According to DFT-PBEsol, Bi<sub>3</sub>SbAsSe<sub>2</sub> in No. 2 has an enthalpy of formation of -0.09 eV atom⁻¹.